- amorphous indium gallium zinc oxide with an atomic ratio of In:Ga:Zn = 1:4:1, O atom (bonded to 3 Ga; 2.75 Å from the defect) (the lower in coupling of 2 such) at interstitial H (charge -1; as H on metal; nearest metals Ga at 1.7 Å, Zn at 1.8 Å, Ga at 2.8 Å, Ga at 3.0 Å and Ga at 3.1 Å): LAK on r2SCAN geometries (remark: such values missed their lab check; a learned potential made the glass; usually not the lowest form at this charge) electric quadrupole coupling constant C_Q of the O-17 nucleus -5.66 MHz
- amorphous In-Ga oxide (In:Ga = 2:1), O atom (of a hydroxyl; neighbours Ga at 1.93 Å (which has 6 O), In at 2.08 Å (5 O); H at 1.011 Å; 1.01 Å from the defect) at an O vacancy holding two H (charge +2; as one H on metal and a hydroxyl; the missing O was bonded to 2 In and 2 Ga; nearest metals Ga at 1.8 Å, Ga at 1.9 Å, In at 2.7 Å, In at 3.2 Å and Ga at 3.5 Å): LAK on r2SCAN geometries (remark: such values missed their lab check; a learned potential made the glass; includes a lasting rearrangement of the glass) electric quadrupole coupling constant C_Q of the O-17 nucleus 5.70 MHz, ηQ 0.38
- a-InGaO (In:Ga = 1:5), O atom (bonded to 1 In and 2 Ga; to 1 In and 3 Ga without the defect; 3.29 Å from the defect) at an O vacancy (charge 0; the missing O was bonded to 3 Ga; nearest metals Ga at 1.9 Å, Ga at 2.2 Å, Ga at 2.4 Å, Ga at 2.6 Å and Ga at 3.9 Å): LAK on r2SCAN geometries (remark: such values missed their lab check; a learned potential made the glass) electric quadrupole coupling constant C_Q of the O-17 nucleus 3.51 MHz
- amorphous In-Ga-Zn oxide (In:Ga:Zn = 3:1:1), O atom (bonded to 4 In at 2.14 to 2.37 Å), defect-free, quenched sample 6: r2SCAN with semicore states (remark: such values missed their lab check; a learned potential made the glass) electric quadrupole coupling constant C_Q of the O-17 nucleus -2.91 MHz
- amorphous-phase In2O3, O atom (bonded to 4 In; 3.02 Å from the defect) at interstitial H (charge -1; as a hydroxyl; nearest metals In at 2.3 Å, In at 2.7 Å, In at 2.7 Å, In at 2.8 Å and In at 3.1 Å): LAK on r2SCAN geometries (remark: such values missed their lab check; a learned potential made the glass; it may ionize in a larger cell; metals trap two of the electrons, and in HSE06 such forms are almost never as stable as charge +1; includes a lasting rearrangement of the glass) electric quadrupole coupling constant C_Q of the O-17 nucleus 1.88 MHz
- a-GaZnO (Ga:Zn = 2:1), O atom (neighbours Ga at 1.80 Å (which has 4 O), Ga at 1.81 Å (4 O), Zn at 1.94 Å (4 O); 2.79 Å from the defect) at an O vacancy (charge +2; the missing O was bonded to 2 Ga and 1 Zn; nearest metals Zn at 2.2 Å, Ga at 2.7 Å, Ga at 3.3 Å, Ga at 3.5 Å and Zn at 3.5 Å): r2SCAN (remark: such values missed their lab check; a learned potential made the glass) electric quadrupole coupling constant C_Q of the O-17 nucleus 4.88 MHz, ηQ 0.44
- a-GaZnO (Ga:Zn = 5:1), O atom (bonded to 3 Ga; 3.43 Å from the defect) at an O vacancy (charge +2; the missing O was bonded to 2 Ga and 1 Zn; nearest metals Ga at 2.1 Å, Ga at 2.5 Å, Zn at 2.6 Å, Ga at 2.9 Å and Ga at 3.3 Å): r2SCAN (remark: such values missed their lab check; a learned potential made the glass; includes a lasting rearrangement of the glass) electric quadrupole coupling constant C_Q of the O-17 nucleus 5.49 MHz, ηQ 0.77
- amorphous InGaZnO4 of low density (4.75 g/cm³), O atom (bonded to 3 In; 2.42 Å from the defect) at two interstitial H from a split H2 (charge 0; as one H on metal and a hydroxyl; the metals nearest to either H are Zn at 1.9 Å, In at 1.9 Å, Ga at 2.4 Å, In at 2.5 Å and Zn at 3.2 Å): LAK on r2SCAN geometries (remark: such values missed their lab check; a learned potential made the glass) electric quadrupole coupling constant C_Q of the O-17 nucleus 5.18 MHz
- amorphous In-Ga-Zn oxide (In:Ga:Zn = 1:1:2), O atom (bonded to 2 In and 1 Zn; 3.92 Å from the defect) at interstitial H (charge -1; as a hydroxyl; nearest metals Zn at 2.5 Å, Zn at 2.5 Å, Zn at 2.7 Å, Ga at 2.8 Å and In at 3.1 Å): HSE06 on r2SCAN geometries (remark: such values missed their lab check; a learned potential made the glass; it may ionize in a larger cell; metals trap two of the electrons, and in HSE06 such forms are almost never as stable as charge +1; includes a lasting rearrangement of the glass) electric quadrupole coupling constant C_Q of the O-17 nucleus 3.99 MHz
- amorphous In-Ga oxide (In:Ga = 1:1), O atom (bonded to 2 In and 1 Ga; 2.46 Å from the defect) at an O vacancy with one H 3.3 Å away (charge -1; as H on metal; the missing O was bonded to 1 In and 2 Ga; the metals nearest to the vacant site are In at 1.5 Å, Ga at 1.7 Å, Ga at 2.7 Å, Ga at 3.5 Å and In at 3.7 Å): r2SCAN (remark: such values missed their lab check; a learned potential made the glass; metals trap two of the electrons, and in HSE06 such forms are almost never as stable as charge +1) electric quadrupole coupling constant C_Q of the O-17 nucleus 4.50 MHz, ηQ 0.67
- amorphous indium gallium zinc oxide with an atomic ratio of In:Ga:Zn = 2:3:1, O atom (bonded to 2 Ga and 2 Zn; to 1 In, 2 Ga and 1 Zn without the defect; 1.84 Å from the defect) at an O vacancy with one H 3.9 Å away (charge -1; as H on metal; the missing O was bonded to 1 In, 2 Ga and 1 Zn; the metals nearest to the vacant site are Zn at 1.5 Å, Ga at 1.8 Å, Ga at 2.1 Å, Zn at 2.6 Å and In at 3.6 Å): r2SCAN (remark: such values missed their lab check; a learned potential made the glass; metals trap two of the electrons, and in HSE06 such forms are almost never as stable as charge +1) electric quadrupole coupling constant C_Q of the O-17 nucleus 2.74 MHz, ηQ 0.65
- amorphous indium gallium zinc oxide with an atomic ratio of In:Ga:Zn = 3:2:1, O atom (bonded to 2 In and 2 Ga at 1.94 to 2.29 Å), defect-free, quenched sample 5: LAK on r2SCAN geometries (remark: such values missed their lab check; a learned potential made the glass) electric quadrupole coupling constant C_Q of the O-17 nucleus -2.14 MHz
- a-GaZnO (Ga:Zn = 1:5), O atom (bonded to 2 Ga and 2 Zn; 3.45 Å from the defect) at interstitial H (charge -1; as H on metal; nearest metals Zn at 1.7 Å, Zn at 1.8 Å, Zn at 2.9 Å, Zn at 3.0 Å and Ga at 3.1 Å): r2SCAN (remark: such values missed their lab check; a learned potential made the glass; usually not the lowest form at this charge) electric quadrupole coupling constant C_Q of the O-17 nucleus 4.03 MHz, ηQ 0.68
- a-InGaO (In:Ga = 3:1), O atom (bonded to 3 In and 1 Ga; 2.88 Å from the defect) at interstitial H (charge +1; as a hydroxyl; nearest metals Ga at 2.4 Å, In at 2.6 Å, In at 2.7 Å, In at 2.8 Å and In at 3.1 Å): HSE06 on r2SCAN geometries (remark: such values missed their lab check; a learned potential made the glass; the sign means little, as η is near 1) electric quadrupole coupling constant C_Q of the O-17 nucleus -2.69 MHz
- a-InZnO (In:Zn = 1:5), O atom (bonded to 1 In and 3 Zn; 3.06 Å from the defect) at an O vacancy (charge 0; the missing O was bonded to 1 In and 3 Zn; nearest metals Zn at 1.7 Å, Zn at 1.9 Å, Zn at 2.0 Å, In at 2.6 Å and Zn at 3.1 Å): HSE06 on r2SCAN geometries (remark: such values missed their lab check; a learned potential made the glass; it may ionize in a larger cell) electric quadrupole coupling constant C_Q of the O-17 nucleus 2.02 MHz
- a-GaZnO (Ga:Zn = 1:1), O atom (bonded to 1 Ga and 3 Zn at 1.94 to 2.01 Å), defect-free, quenched sample 7: r2SCAN with semicore states (remark: such values missed their lab check; a learned potential made the glass) electric quadrupole coupling constant C_Q of the O-17 nucleus -2.57 MHz
- a-InZnO (In:Zn = 2:1), O atom (bonded to 2 In and 2 Zn at 1.92 to 2.50 Å), defect-free, quenched sample 5: LAK on r2SCAN geometries (remark: such values missed their lab check; a learned potential made the glass) electric quadrupole coupling constant C_Q of the O-17 nucleus -2.26 MHz
- amorphous In-Ga-Zn oxide (In:Ga:Zn = 5:1:6), O atom (bonded to 1 In and 2 Zn; 3.55 Å from the defect) at an O vacancy (charge 0; the missing O was bonded to 2 In and 2 Zn; nearest metals In at 1.8 Å, In at 1.9 Å, Zn at 2.0 Å, Zn at 2.6 Å and Ga at 3.7 Å): HSE06 on r2SCAN geometries (remark: such values missed their lab check; a learned potential made the glass) electric quadrupole coupling constant C_Q of the O-17 nucleus 2.86 MHz
- a-InZnO (In:Zn = 5:1), O atom (bonded to 2 In and 1 Zn; 3.21 Å from the defect) at an O vacancy holding one H (charge +1; as H on metal; the missing O was bonded to 4 In; nearest metals In at 2.0 Å, In at 2.3 Å, In at 2.5 Å, In at 2.9 Å and Zn at 3.4 Å): LAK on r2SCAN geometries (remark: such values missed their lab check; a learned potential made the glass) electric quadrupole coupling constant C_Q of the O-17 nucleus 2.34 MHz
- amorphous indium gallium zinc oxide with an atomic ratio of In:Ga:Zn = 2:1:3, O atom (bonded to 3 In and 1 Zn; 2.71 Å from the defect) at an O vacancy holding one H (charge -1; as H on metal; the missing O was bonded to 3 In and 1 Zn; nearest metals In at 2.0 Å, In at 2.1 Å, Zn at 2.4 Å, Zn at 3.2 Å and Zn at 3.2 Å): LAK on r2SCAN geometries (remark: such values missed their lab check; a learned potential made the glass; it may ionize in a larger cell; metals trap two of the electrons, and in HSE06 such forms are almost never as stable as charge +1; includes a lasting rearrangement of the glass) electric quadrupole coupling constant C_Q of the O-17 nucleus 2.38 MHz
- a-InGaO (In:Ga = 1:2), O atom (bonded to 2 In and 1 Ga; 2.77 Å from the defect) at interstitial H (charge -1; as H on metal; nearest metals Ga at 1.6 Å, Ga at 2.0 Å, Ga at 2.9 Å, Ga at 3.0 Å and In at 3.1 Å): HSE06 on r2SCAN geometries (remark: such values missed their lab check; a learned potential made the glass; usually not the lowest form at this charge) electric quadrupole coupling constant C_Q of the O-17 nucleus 5.22 MHz
- amorphous In-Ga-Zn oxide (In:Ga:Zn = 4:1:1), O atom (bonded to 1 In, 1 Ga and 1 Zn; to 1 In, 1 Ga and 2 Zn without the defect; 3.44 Å from the defect) at interstitial H (charge -1; as H on metal; nearest metals Zn at 1.6 Å, In at 2.4 Å, Ga at 2.9 Å, In at 3.0 Å and In at 3.0 Å): HSE06 on r2SCAN geometries (remark: such values missed their lab check; a learned potential made the glass; usually not the lowest form at this charge) electric quadrupole coupling constant C_Q of the O-17 nucleus 4.21 MHz
- amorphous In-Zn oxide (In:Zn = 1:2), O atom (neighbours In at 2.19 Å (which has 6 O), In at 2.19 Å (6 O), In at 2.26 Å (6 O), In at 2.39 Å (6 O); 2.49 Å from the defect) at interstitial H (charge -1; as H on metal; nearest metals Zn at 1.6 Å, In at 1.9 Å, Zn at 2.1 Å, Zn at 2.6 Å and Zn at 3.2 Å): r2SCAN (remark: such values missed their lab check; a learned potential made the glass; usually not the lowest form at this charge) electric quadrupole coupling constant C_Q of the O-17 nucleus 2.72 MHz, ηQ 0.48